Computed values

DFT-r2SCAN gives non-crystalline W₀.₅₅Si₀.₂₁P₀.₂₄ (remark: a learned potential made the glass) a harmonic vibrational heat capacity per unit mass at 100 K of 0.114 J/g·K, a harmonic vibrational heat capacity per unit mass at 150 K of 0.150 J/g·K, a harmonic vibrational heat capacity per unit mass at 200 K of 0.172 J/g·K, a harmonic vibrational heat capacity per unit mass at 250 K of 0.186 J/g·K, a harmonic vibrational heat capacity per unit mass at 300 K of 0.194 J/g·K and a harmonic vibrational heat capacity per unit mass at 400 K of 0.204 J/g·K.